DFT results

CdCoSe2 (space group Cm) was studied in MACE-MPA-0 (machine-learned potential), where its formation energy from the elements equals -0.21 eV/atom.

Within GGA-PBEsol, rhombohedral ordered Ge1.5Si1.5N4 (space group R3) (-0.8% biaxial strain in the (10-10) plane) is found to have an E_strain of 1.916 meV/atom and a ⟨σ∥⟩ (tension positive) of -3.622 GPa.

cubic Ag2O (-0.8% biaxial strain in the (110) plane) was studied in HSE06 hybrid DFT (remark: doubtful: the step to a band edge, which was taken from another method's bands, may not hold here), where its calculated lowest direct bandgap equals 1.211 eV. Experiment gives unstrained Ag2O (Pn-3m) a band gap of 1.4 eV (direct, approximate).

Within GGA-PBEsol, tetragonal ordered Cs0.5K0.5F (space group P4/mmm) is found to have a conduction-band effective mass of 0.48 m_e.

Within PET-OMat-S (machine-learned potential), monoclinic RbKLu2S4 (space group C2/m) is found to have a formation energy from the elements of -1.86 eV/atom.

Within GLLB-SC, trigonal In3GaSe3S (space group P3m1) (+1% biaxial strain in the (0001) plane) is found to have a harmonic mean of the directional hole effective masses of 0.205 m_e.

hexagonal LaTiAl4 (space group P6/mmm) (+3% uniaxial strain along [11-20]) was studied in r2SCAN+SOC, where its mean atomic volume equals 20.4 Å³/atom.

Within WC, monoclinic GaAlO3 (space group Cm) (remark: doubtful: it includes the strain energy of another functional's geometry) is found to have a formation energy from the elements of -2.44 eV/atom.

HfSnSi2O8 (space group I-4m2) was studied in SevenNet-0+D3(BJ) (machine-learned potential), where its elastic tensor component C44 equals 87.97 GPa, its Poisson's ratio (Voigt–Reuss–Hill average) equals 0.303, its longitudinal wave speed cL in a polycrystal equals 7.419 km s⁻¹, its isotropic aggregate VS equals 3.946 km s⁻¹ and its Debye characteristic temperature from elastic data equals 592.1 K.

Within GGA-PBEsol, HfO2 (space group P42/nmc) (+2% biaxial strain in the (110) plane, other dimensions held) is found to have a mean nearest-neighbour distance of 2.059 angstrom, a smallest first-neighbour distance of hafnium of 2.059 angstrom and a longest center-to-vertex distance in the Hf coordination polyhedron of 2.059 angstrom.

CuGaSTe (space group Aem2) was studied in GGA-PBEsol, where its average DOS within approximately ±0.4 eV of the Fermi level equals 0.109 states/eV per atom.

hexagonal TaN (space group P-6m2) (on the lattice of VN) was studied in GGA-PBE, where its mean nearest-neighbour distance equals 2.064 angstrom and its average of the 6 shortest interatomic distances from the Ta site equals 2.064 angstrom.

Within GGA-PBEsol, orthorhombic K4CuCrS4 (space group I222) (+1% biaxial strain in the (001) plane) is found to have a lattice parameter a of 6.055 angstrom, a b-axis length of 6.640 angstrom, a c of 12.53 angstrom, a ρ_calc of 2.637 g/cm^3, a mean nearest-neighbour distance of 2.641 angstrom and a smallest first-neighbour distance of sulfur of 2.285 angstrom.

Within GFN1-xTB (tight binding), orthorhombic AlB3N4 (space group Pmm2) (remark: doubtful: it relaxed to a cell whose proportions differ from the given one's by over 8%) is found to have a mean atomic volume of 11.5 Å³/atom.

Within GGA-PBEsol, PdCuNiSn (space group F-43m) (at 7.5 GPa) is found to have an average DOS within approximately ±0.2 eV of the Fermi level of 0.466 states/eV per atom and an average Fermi velocity of 7.468 10⁵ m/s.

Within revPBE, orthorhombic WVN2 (space group Imm2) (remark: doubtful: it includes the strain energy of another functional's geometry) is found to have a formation energy from the elements of -0.57 eV/atom.